First-principles data

| Compound | Symmetry | Case | Theory | Remark | Result |
|---|---|---|---|---|---|
| NbTiCN | R3m, rhombohedral | - | SevenNet-0 (machine-learned potential) | - | ΔH_f -1.10 eV/atom |
| cadmium mercury beryllium selenide CdHgBe₃Se₅ | Imm2, orthorhombic | +2.4% [100] uniaxial strain | GGA-PBE | - | effective mass of electrons 0.13 mₑ |
| scandium yttrium nitride Sc₃YN | Pm3̄m, cubic | - | GGA-PBE | - | calculated energy band gap 0.00 eV |
| cadmium nickel sulfide CdNiS₂ | Fd3̄m, cubic | - | PET-OMat-S (machine-learned potential) | - | V/N 16.9 A^3/atom |
| vanadium molybdenum nitride VMo₇N₈ | P3m1, trigonal | - | SevenNet-0 (machine-learned potential) | - | wavenumber of the lowest-lying optical phonon at the Brillouin zone centre (negative if imaginary) 64.09 cm-1 |
| TaMo3N4 | P2/m | - | revTPSS | doubtful: it includes the strain energy of another functional's geometry | ΔH_f -0.60 eV/atom |
| yttrium scandium indium nitride YScIn₂N₄ | Cm, monoclinic | +1% (100) biaxial strain | r2SCAN meta-GGA | - | V/N 13.1 A^3/atom |
| Au3In2Ag | C2/m | at 4 GPa | GGA-PBEsol | - | V/N 18.1 A^3/atom |